Simulation summary

Calculations on the (010) surface of CoNiF4 (Cmmm) (13.3 Å film) with CHGNet 0.3.0 (machine-learned potential) yield a surface energy of 0.39 J m⁻². Calculations on the (010) surface of GeSiO4 (P21/c) (8.7 Å film) with PBEsol (remark: doubtful: it includes the strain energy of another functional's geometry) yield a surface energy of 1.21 J m⁻². Calculations on the (110) surface of Pd (Fm-3m) (13.9 Å film) with LDA (remark: doubtful: it includes the strain energy of another functional's geometry) yield a surface energy of 2.23 J m⁻². Experiment gives Pd (fcc, Fm-3m) a mean surface energy of 2.1 J/m². With MACE-MPA-0 (machine-learned potential), we obtain for the (110) face of cubic InBi intermetallic (F$\bar{4}$3m) (7.1 Å thick film) a surface energy of 0.26 J m⁻². Calculations on the (100) surface of YRh2Ge2 (I4/mmm) (6.1 Å film) with r2SCAN yield a surface energy of 1.77 J m⁻². Calculations on the (0001) surface of corundum-type In2O3 (R-3c) (4.8 Å film) with PBE+D3(BJ) (remark: doubtful: it includes the strain energy of another functional's geometry) yield a surface energy of 1.41 J m⁻². Calculations on the (11$\bar{2}$0) face of rhombohedral Hf$_3$ZrCN$_3$ (R3m) (4.9 Å thick film) with PET-OMAD-S (machine-learned potential) yield a surface energy of 3.23 J m⁻². With PBEsol, we obtain for the (010) face of orthorhombic NiCu$_2$ intermetallic (Immm) (7.2 Å thick film) (remark: doubtful: it includes the strain energy of another functional's geometry) a surface energy of 2.40 J m⁻².